DFT results

Crystal	Case	Method	Remark	Lower limit of log10 of the uptake rate on Ru(0001) over that on HfO2 (150 °C)	Lower limit of log10 of the uptake rate on Ru(0001) over that on HfO2 (250 °C)	Upper limit of log10 of the uptake rate on Ru(0001) over that on HfO2 (150 °C)	Upper limit of log10 of the uptake rate on Ru(0001) over that on HfO2 (250 °C)
clean Ru(0001) compared with amorphous HfO2 with an OH density of 6.7 nm⁻²	initial uptake of bis(ethylcyclopentadienyl)ruthenium after the inhibitor 3-hexyne (100 Pa; a full layer wherever it stays), p_precursor = 10 Pa	transition-state theory on optB88-vdW//r²SCAN+rVV10 (no better than guessing on published processes)	r2SCAN+rVV10 missed its lab check on sticking probabilities; first steps on ideal surfaces, not a film's selectivity; one patch of a glass that a learned potential made; the limits are for a further step that takes 1 s or no time; this approach missed its lab check on selectivity; uptake on Ru(0001) is rough	-17.2	-15.0	-4.3	-4.3